Computed values

GGA-PBE run on AgSc₂GeN₄ (space group P6̄m2), +2.25% shear strain between [0001] and [11-20] finished: strain-induced change in total energy = 1.341 meV/atom, shear stress σs = 1.419 GPa
SevenNet-0 (machine-learned potential) run on Si₂GeO₆ (space group C2), +2.25% biaxial strain in the (001) plane finished: strain-induced change in total energy = 2.888 meV/atom, avg. in-plane stress (+ = tension) = 1.489 GPa
PET-MAD-S 1.6 (machine-learned potential) run on Pb₃ZrTi₂O₉ (lead zirconium titanium oxide) (space group Pmm2), +2% biaxial strain in the (001) plane, other dimensions held finished: strain-induced change in total energy = 9.921 meV/atom, avg. in-plane stress (+ = tension) = 5.612 GPa
GGA-PBE run on In₅AlN₆ (indium aluminum nitride) (space group R3), -3.6% biaxial strain in the (0001) plane (remark: doubtful) finished: strain-induced change in total energy = 34.51 meV/atom
DFT-LDA run on 4H-SiC, +3.6% shear strain between [11-20] and [1-100] finished: strain-induced change in total energy = 8.121 meV/atom, shear stress σs = 7.086 GPa
Tersoff (force field) run on Ge₂Si₃ (space group R3m), -2.4% biaxial strain in the (0001) plane finished: strain-induced change in total energy = 15.92 meV/atom, avg. in-plane stress (+ = tension) = -5.198 GPa
GGA-PBEsol run on HfZrTi2O8 (space group P-4m2), -2.4% biaxial strain in the (110) plane finished: strain-induced change in total energy = 9.395 meV/atom, avg. in-plane stress (+ = tension) = -4.795 GPa
GGA-PBEsol run on InGa₆AlN₈ (indium gallium aluminum nitride) (space group Pm), +1% biaxial strain in the (010) plane finished: strain-induced change in total energy = 2.681 meV/atom, avg. in-plane stress (+ = tension) = 3.613 GPa
PBE+D3(BJ) run on Sb₂Se₂Te (space group R3̄m), -1.5% uniaxial strain along [1-100] finished: strain-induced change in total energy = 1.189 meV/atom, uniaxial stress σ (positive in tension) = -0.892 GPa
r²SCAN run on Cs₄CdPb₃Br₁₂ (cesium cadmium lead bromide) (space group Im3̄m), +1.2% biaxial strain in the (001) plane finished: strain-induced change in total energy = 1.695 meV/atom, avg. in-plane stress (+ = tension) = 0.621 GPa
MACE-MPA-0 (machine-learned potential) run on Fe-Co-Pt compound Fe₂Co₃Pt (space group Cmmm), -2% uniaxial strain along [001] finished: strain-induced change in total energy = 1.449 meV/atom, uniaxial stress σ (positive in tension) = -1.953 GPa
Stillinger-Weber (force field) run on MoSSe, sheet, -0.75% uniaxial strain in its plane, at right angles to a shortest lattice vector finished: strain-induced change in total energy = 0.517 meV/atom, σ2D (uniaxial, tensile positive) = -0.729 N/m